## LiCuP2N4(110) surface in I-4, #82
r2SCAN results
specific surface energy: 2.26 J/m²

## Ca4La6IrPd39Al10 in Pmm2, (100) surface
r2SCAN results
specific surface energy: 1.36 J/m²

## copper selenide (Cu27Se16) in P2, #3, (011) face
r2SCAN results
specific surface energy: 0.38 J/m²

## hexagonal MnFeP in P-62m, (10-11) surface
r2SCAN results
specific surface energy: 1.72 J/m²

## cerium zirconium oxide (Ce2ZrO6) in C2/c, #15, (31-1) face
r2SCAN results
specific surface energy: 0.90 J/m²

## Be(NO3)2(112) surface in I-42d, #122
r2SCAN+rVV10 results
remark: may be polar
specific surface energy: 0.41 J/m²

## Y-Zr compound YZr2 in P6/mmm, #191, (21-30) face
r2SCAN results
specific surface energy: 1.64 J/m²

## Na3BO4(110) surface in P21/c, #14
r2SCAN results
specific surface energy: 0.50 J/m²

## barium gallium tantalum oxide (Ba2GaTaO6) in Fm-3m, #225, (211) face
r2SCAN results
remark: may be polar
specific surface energy: 1.59 J/m²

## La10C2O3N5 in C2/m, (101) surface
r2SCAN+rVV10 results
specific surface energy: 0.91 J/m²

## lithium barium strontium phosphide (Li2BaSrP2) in Pnnm, #58, (120) face
r2SCAN results
specific surface energy: 0.68 J/m²

## cesium copper scandium sulfide (CsCuSc2S4) in P2/m, #10, (001) face
r2SCAN+rVV10 results
specific surface energy: 0.53 J/m²

## KTiO2(OH)·H2O(100) surface in P1, #1
r2SCAN results
specific surface energy: 0.27 J/m²

## rhenium manganese boride (Re7MnB16) in P-6m2, #187, (10-12) face
r2SCAN results
specific surface energy: 3.61 J/m²

## potassium strontium bromide (K2SrBr4) in Pbam, #55, (100) face
r2SCAN results
specific surface energy: 0.23 J/m²

## AgHfSbSe4 in P4122, (110) surface
r2SCAN results
specific surface energy: 0.33 J/m²

## FeCoAs in F-43m, (311) surface
r2SCAN results
specific surface energy: 1.63 J/m²

## Sc2CuSi2 in P4/mbm, (211) surface
r2SCAN results
specific surface energy: 1.49 J/m²

## Zn3In3N4 in R3m, (0001) surface
r2SCAN results
specific surface energy: 0.35 J/m²

## niobium molybdenum oxide (NbMo2O6) in P42/mnm, #136, (100) face
r2SCAN results
specific surface energy: 1.26 J/m²

## Hf-Ga compound Hf10Ga7 in P-31m, #162, (10-11) face
r2SCAN results
specific surface energy: 1.72 J/m²

## HfPd2Hg2 in P4/nmm, (001) surface
r2SCAN+rVV10 results
specific surface energy: 0.63 J/m²

## gadolinium indium gallium selenide (GdIn6GaSe20) in P1, #1, (10-1) face
r2SCAN+rVV10 results
specific surface energy: 0.20 J/m²

## Cu2Sc2O5 in Pna21, (010) surface
r2SCAN+U+rVV10 results
specific surface energy: 1.46 J/m²